At the DFT-r2SCAN level, YMn3Ge2 (space group P63/mmc) shows a nearest neighbours (Mn–Ge) of 2.51 Å, a nearest neighbours (Mn–Mn) of 2.66 Å and a nearest neighbours (Y–Ge) of 3.03 Å.

At the r2SCAN+rVV10 level, C₁₉H₁₂ClN₅O₂S (space group P-1) shows a nearest neighbours (C–H) of 1.08 Å, a nearest neighbours (C–N) of 1.29 Å, a nearest neighbours (C–O) of 1.36 Å, a nearest neighbours (C–C) of 1.37 Å, a nearest neighbours (C–S) of 1.72 Å and a nearest neighbours (C–Cl) of 1.74 Å.

According to r2SCAN+rVV10, In₂MgPo₄ (space group I-42m) has a nearest neighbours (Mg–Po) of 2.89 Å and a nearest neighbours (In–Po) of 2.91 Å.

According to r2SCAN+rVV10, Ag2Br2Cl (space group C2/c) has a nearest neighbours (Ag–Cl) of 2.58 Å and a nearest neighbours (Ag–Br) of 2.69 Å.

According to DFT-r2SCAN, Ga₄ZnAg₃Sr₂ (space group P-4m2) has a nearest neighbours (Ag–Ga) of 2.61 Å, a nearest neighbours (Zn–Ga) of 2.61 Å and a nearest neighbours (Sr–Ag) of 3.40 Å.

At the DFT-r2SCAN level, Co₂VPaH₆ (space group R-3m) shows a nearest neighbours (Co–H) of 1.62 Å, a nearest neighbours (V–H) of 1.86 Å and a nearest neighbours (Pa–H) of 2.37 Å.

According to DFT-r2SCAN, HfZrNiSi2 (space group C2/m) has a nearest neighbours (Ni–Si) of 2.26 Å, a nearest neighbours (Zr–Si) of 2.70 Å and a nearest neighbours (Hf–Si) of 2.75 Å.

At the DFT-r2SCAN level, AgMnZr₆ (space group I4/mmm) shows a nearest neighbours (Zr–Ag) of 2.94 Å, a nearest neighbours (Zr–Mn) of 2.94 Å and a nearest neighbours (Zr–Zr) of 3.10 Å.

At the r2SCAN+U level, InGeMoO₆ (space group P4₂nm) shows a nearest neighbours (Ge–O) of 1.87 Å, a nearest neighbours (Mo–O) of 1.93 Å and a nearest neighbours (In–O) of 2.09 Å.

At the r2SCAN+rVV10 level, C₁₂H₁₀O₂ (space group P2₁/c) shows a nearest neighbours (C–H) of 1.07 Å, a nearest neighbours (C–C) of 1.21 Å and a nearest neighbours (C–O) of 1.35 Å.

According to DFT-r2SCAN, HfY₂As₃ (space group I4/mmm) has a nearest neighbours (Hf–As) of 2.72 Å and a nearest neighbours (Y–As) of 2.83 Å.

According to r2SCAN+rVV10, GdKCs₂At₆ (space group Fm-3m) has a nearest neighbours (Gd–At) of 3.10 Å, a nearest neighbours (K–At) of 3.33 Å and a nearest neighbours (Cs–At) of 4.55 Å.

According to DFT-r2SCAN, MnMo₂V₃ (space group Cmmm) has a nearest neighbours (V–Mn) of 2.58 Å and a nearest neighbours (V–Mo) of 2.62 Å.

According to DFT-r2SCAN, CuZr₄O₂ (space group Cmcm) has a nearest neighbours (Zr–O) of 2.21 Å and a nearest neighbours (Zr–Cu) of 2.65 Å.

According to DFT-r2SCAN, ZnCuIrMg₃Y₃ (space group P-6) has a nearest neighbours (Mg–Cu) of 2.69 Å, a nearest neighbours (Mg–Zn) of 2.90 Å and a nearest neighbours (Y–Ir) of 2.90 Å.

According to r2SCAN+U, Ca2CuF6 (space group Cmce) has a nearest neighbours (Cu–F) of 1.90 Å and a nearest neighbours (Ca–F) of 2.31 Å.

At the DFT-r2SCAN level, PtLi₂H₄ (space group I4/mmm) shows a nearest neighbours (Pt–H) of 1.64 Å and a nearest neighbours (Li–H) of 2.22 Å.

According to DFT-r2SCAN, ZrHf₃CN₃ (space group Pm-3m) has a nearest neighbours (Hf–C) of 2.28 Å, a nearest neighbours (Hf–N) of 2.28 Å and a nearest neighbours (Zr–N) of 2.28 Å.

At the DFT-r2SCAN level, IrCoCa₂N₂ (space group Pmmm) shows a nearest neighbours (Co–N) of 1.78 Å, a nearest neighbours (Ir–N) of 1.86 Å and a nearest neighbours (Ca–N) of 2.54 Å.

At the r2SCAN+U level, CrSr₂SbO₆ (space group P2₁/c) shows a nearest neighbours (Sb–O) of 1.97 Å, a nearest neighbours (Cr–O) of 2.00 Å and a nearest neighbours (Sr–O) of 2.53 Å.

At the DFT-r2SCAN level, ordered W₀.₄Mo₀.₆ (space group I4/mmm) shows a nearest neighbours (W–Mo) of 2.73 Å.

At the DFT-r2SCAN level, BaCuPO₄Cl (space group P2₁2₁2₁) shows a nearest neighbours (P–O) of 1.54 Å, a nearest neighbours (Cu–O) of 1.95 Å, a nearest neighbours (Ba–O) of 2.68 Å and a nearest neighbours (Cu–Cl) of 2.79 Å.

According to DFT-r2SCAN, CsKB₂H₈ (space group R-3m) has a nearest neighbours (B–H) of 1.22 Å, a nearest neighbours (K–H) of 2.74 Å and a nearest neighbours (Cs–H) of 3.09 Å.

According to r2SCAN+U, Ba₃Ni₆V₂O₂₄As₄ (space group P1) has a nearest neighbours (As–O) of 1.66 Å, a nearest neighbours (V–O) of 1.66 Å, a nearest neighbours (Ni–O) of 2.05 Å and a nearest neighbours (Ba–O) of 2.90 Å.

According to DFT-r2SCAN, Ni (space group I4/mmm) has a nearest neighbours (Ni–Ni) of 2.41 Å.

At the DFT-r2SCAN level, PuCu₃Se₃ (space group R-3) shows a nearest neighbours (Cu–Se) of 2.42 Å and a nearest neighbours (Pu–Se) of 2.92 Å.

At the r2SCAN+rVV10 level, HgAgCl₄ (space group P2₁/c) shows a nearest neighbours (Hg–Cl) of 2.36 Å and a nearest neighbours (Ag–Cl) of 2.49 Å.

At the DFT-r2SCAN level, TiTaNi14 (space group P4/mmm) shows a nearest neighbours (Ni–Ni) of 2.46 Å, a nearest neighbours (Ta–Ni) of 2.51 Å and a nearest neighbours (Ti–Ni) of 2.51 Å.

At the DFT-r2SCAN level, LiCaGe2 (space group Pnma) shows a nearest neighbours (Ge–Ge) of 2.47 Å, a nearest neighbours (Li–Ge) of 2.63 Å and a nearest neighbours (Ca–Ge) of 3.10 Å.

At the DFT-r2SCAN level, Au₂Co₂La₅ (space group P-1) shows a nearest neighbours (Co–Co) of 2.25 Å, a nearest neighbours (La–Co) of 2.90 Å and a nearest neighbours (La–Au) of 3.10 Å.

At the DFT-r2SCAN level, Os₂TmK₃O₉ (space group P-3m1) shows a nearest neighbours (Os–O) of 1.87 Å, a nearest neighbours (Tm–O) of 2.18 Å and a nearest neighbours (K–O) of 2.78 Å.

At the DFT-r2SCAN level, WTaGe (space group P-62m) shows a nearest neighbours (W–Ge) of 2.49 Å and a nearest neighbours (Ta–Ge) of 2.72 Å.